Sn2In2Mg5 in C2/m, No. 12 / r2SCAN+SOC / electronic DOS in a window of about ±0.2 eV centered on the Fermi energy: 0.365 states/eV per atom
PtGdSi in I41md, No. 109, (110) surface plane, 7.2 Å film / HSE / electronic DOS in a window of about ±0.2 eV centered on the Fermi energy: 0.417 states/eV per atom / electron spin polarization in an energy window around E_F: 14.73 % / maximum local spin moment: 7.151 Bohr magnetons
Ba2La4Sb3O2 in I4/mmm, (101) surface, 4.8 Å film / GGA-PBEsol / electronic DOS in a window of about ±0.2 eV centered on the Fermi energy: 1.177 states/eV per atom
NbPdSi in P-62m, (10-10) surface, 9.2 Å film / HSE12s / electronic DOS in a window of about ±0.2 eV centered on the Fermi energy: 0.392 states/eV per atom
MnGe in P6/mmm, (10-10) surface, 15.9 Å film / HISS / electronic DOS in a window of about ±0.2 eV centered on the Fermi energy: 0.350 states/eV per atom / electron spin polarization in an energy window around E_F: -9.93 % / maximum local spin moment: 4.018 Bohr magnetons
IrCuS2, (11-20)-cut slab, about 14 Å thick (on the ordered crystal's own axes), with Ti for the outermost Ir / BLYP / electronic DOS in a window of about ±0.2 eV centered on the Fermi energy: 0.384 states/eV per atom
TiHf2N in Immm, No. 71, (010) surface plane, 4.1 Å film / MS0 / electronic DOS in a window of about ±0.2 eV centered on the Fermi energy: 0.531 states/eV per atom
Co3Fe in R-3m, No. 166, (11-20) surface plane, 7.4 Å film / GGA-PBEsol (remark: doubtful) / electronic DOS in a window of about ±0.2 eV centered on the Fermi energy: 1.159 states/eV per atom / electron spin polarization in an energy window around E_F: -67.11 %